Computed values

| Formula | Case | Method | Remark | Standard deviation over sites at the top of the valence band of the formation energy (charge +2) [eV] |
|---|---|---|---|---|
| self-trapped holes (a peroxide at charge +2) in amorphous In-Ga-Zn oxide (In:Ga:Zn = 2:3:1) | Fermi level at the conduction band minimum, against the perfect film | HSE06 (relaxed in HSE06) | a learned potential made the glass; not checked against measurements, and a related check on crystals missed | 0.50 |